| Crystal | System | Functional | Remark | Result |
|---|---|---|---|---|
| wurtzite-structure ZnO with 25% of its cation sites occupied by Ca | (0001)-oriented film at 0% biaxial strain, single Zn$_{36}$Ca$_{12}$O$_{48}$ special quasirandom structure | r2SCAN+rVV10 | - | mean interatomic distance from Ca to its bonded neighbors 2.220 angstrom |
| CaTiO$_{3}$/CaHfO$_{3}$ superlattice (perovskite structure, (111) orientation) | 2 cation layers alternating with 2, unstressed Pc phase | r2SCAN+rVV10 | not checked against measurements | ⟨Ca–X⟩ bond length 2.450 angstrom; shortest bond distance involving calcium 2.301 angstrom; effective number of nearest neighbors around Ca 7; largest deviation of Ca from its ideal lattice site 0.35 angstrom; ⟨Ti–X⟩ bond length 1.971 angstrom; shortest bond distance involving titanium 1.935 angstrom |